Computed values

ωB97X-D3(BJ) run on protonolysis reaction ScCl3(g) + N2H4(g) → Sc(NH2NH)Cl2(g) + HCl(g) finished: Sc-Cl distance (reacting bond in the first reactant) = 2.27 Å, Sc-Cl Mayer bond order (reacting bond in the first reactant) = 1.09, Hirshfeld charge on the Sc in the first reactant = 0.70 e, H-N distance (reacting bond in the second reactant) = 1.02 Å, H-N Mayer bond order (reacting bond in the second reactant) = 0.99
ωB97X-D3(BJ) run on reactant adduct in the vapor-phase ligand-exchange step ScCl3 + SiH(CH3)3 → ScHCl2 + SiCl(CH3)3, 2S+1 = 1 finished: Sc-Cl distance (bond that the reaction breaks) = 2.29 Å, Sc-Cl Mayer bond order (bond that the reaction breaks) = 1.01, Si-H distance (bond that the reaction breaks) = 1.53 Å, Si-H Mayer bond order (bond that the reaction breaks) = 0.64, Sc-H distance (bond that the reaction forms) = 2.00 Å, Sc-H Mayer bond order (bond that the reaction forms) = 0.29
ωB97X-D3(BJ) run on prereaction complex for the insertion ScCl3(g) + SiF2(g) → Sc(SiClF2)Cl2(g), 2S+1 = 1 finished: Sc-Cl distance (bond that the reaction breaks) = 2.41 Å, Sc-Cl Mayer bond order (bond that the reaction breaks) = 0.67, Sc-Si distance (bond that the reaction forms) = 3.21 Å, Sc-Si Mayer bond order (bond that the reaction forms) = 0.04, Si-Cl distance (bond that the reaction forms) = 2.49 Å, Si-Cl Mayer bond order (bond that the reaction forms) = 0.51